Task: estimate the WC result for MgAuB$_4$ (space group P6/mmm) (m/n superlattice, m = 1, n = 1).
Answer: enthalpy of formation 0.26 eV/atom

Task: estimate the DFT-HSE06 result for ordered RbAl$_{0.5}$Ga$_{0.5}$S$_2$ (space group C2) (m/n superlattice, m = 1, n = 1).
Answer: enthalpy of formation -1.27 eV/atom

Q: What does DFT-PBEsol give for W$_2$Pd$_4$CdAu (space group R$\bar{3}$m) (m/n superlattice, m = 1, n = 1)?
A: The D(E) averaged from about 0.4 eV below to about 0.4 eV above E$_F$ is 0.736 states/eV per atom.

Q: What does DFT-PBEsol give for GdLuO3 (space group P3m1) (1 + 1 superlattice)?
A: The enthalpy of formation is -3.56 eV/atom.